Simulation summary

Within r²SCAN, hexagonal Ag5Al [P-62m] is found to have a phonon-limited resistivity at 300 K of 5 μΩ cm.

cubic ordered Ta0.5Nb0.5Cr2 [F-43m] was studied in MACE-MPA-0 (machine-learned potential), where its shear modulus (Hill average) equals 72.88 GPa, its Young's modulus (Hill average) equals 196.0 GPa, its elastic constant C11 equals 296.8 GPa, its elastic constant C12 equals 167.2 GPa, its elastic constant C44 equals 78.81 GPa and its Poisson's ratio (Hill average) equals 0.345.

Within PET-OMat-S (machine-learned potential), tetragonal Pd2GaSi [P4/mmm] is found to have an elastic constant C44 of 23.91 GPa, a Poisson's ratio (Hill average) of 0.407, a longitudinal speed of sound in a polycrystal of 4.267 km/s, a transverse speed of sound in a polycrystal of 1.693 km/s and an elastic Debye temperature of 232.8 K.

PdNi5 [Cmmm] was studied in r²SCAN, where its density of states within about 0.2 eV of the Fermi level equals 1.252 states/eV per atom, its spin polarisation near the Fermi level equals -76.76 % and its largest spin moment on one atom equals 0.841 μB.

cubic LiMgPtBi [F-43m] was studied in TM, where its calculated band gap equals 0.0 eV.

Within r²SCAN, monoclinic ordered Ga0.25Al0.25In0.5Sb [Cm] (remark: without LO-TO splitting) is found to have a highest zone-center phonon frequency of 307 cm-1.

Within optB88-vdW, Fe2CoPtNi2 [P4mm] (-1.6% biaxial strain in the (110) plane) is found to have a calculated band gap of 0.0 eV.

Within PET-OMAD-S (machine-learned potential), cubic SrCaAuSb [F-43m] is found to have a longitudinal speed of sound in a polycrystal of 3.312 km/s, a transverse speed of sound in a polycrystal of 1.812 km/s and an elastic Debye temperature of 200.1 K.

HP-Bi2O3 was studied in r²SCAN (remark: doubtful), where its lowest optical phonon at the zone centre (negative if imaginary) equals 17.38 cm⁻¹.

Within optB88-vdW, tetragonal SrHfO3 is found to have a volume of 14 Å³/atom.

orthorhombic ZrCu2Ni2Ga [Imm2] (biaxial ε∥ = +0.5%, (001) plane) was studied in PET-OMat-S (machine-learned potential), where its lowest optical phonon at the zone centre (negative if imaginary) equals 55.01 cm⁻¹.

Within HSE06, orthorhombic In6PSb5 [Pmm2] is found to have a calculated smallest direct gap of 0.156 eV.

tetragonal ordered Hf0.5Zr0.5TaV2Ge2 [I4mm] was studied in MACE-MPA-0 (machine-learned potential), where its bulk modulus equals 178 GPa.

Within HSE06, tetragonal ordered In0.6Al0.4As [I-4m2] (in the unit cell of In3Al2P5) is found to have a calculated band gap of 1.6 eV.

orthorhombic WV3N4 [Pmm2] was studied in PBEsol, where its volume equals 9 Å³/atom.

trigonal Mg6Au2Pd [P-3m1] was studied in MACE-MPA-0 (machine-learned potential), where its formation energy equals -0.5 eV/atom.

Within optB88-vdW, Ti3Zn2Sn [P4/mmm] is found to have a formation energy of -0.2 eV/atom.

rhombohedral Sr2PtCu [R3m] was studied in r²SCAN (remark: without LO-TO splitting), where its highest zone-center phonon frequency equals 191 cm-1.

orthorhombic LiCu3 [Pmm2] was studied in HISS, where its calculated band gap equals 0.0 eV.

tetragonal ZnBiO2I [I4mm] was studied in r²SCAN+D4, where its lowest optical phonon at the zone centre (negative if imaginary) equals 45.27 cm⁻¹, its mean electronic relative permittivity equals 6.092, its long-wavelength refractive index (mean over directions) equals 2.468 and its birefringence (extraordinary less ordinary index) equals -0.260.

Within LDA, SbOCl2Br [C2/m] is found to have a calculated band gap of 0.9 eV.

YZrCu [P4/nmm] was studied in HSE06, where its volume equals 23 Å³/atom.

Within r²SCAN, In4GaP5 [I-4] (-1.5% uniaxial strain along [100]) is found to have a lowest optical phonon at the zone centre (negative if imaginary) of 80.14 cm⁻¹.

cubic CuS [F-43m] was studied in MACE-MPA-0 (machine-learned potential), where its highest zone-centre vibration of the computed cell equals 279.2 cm⁻¹.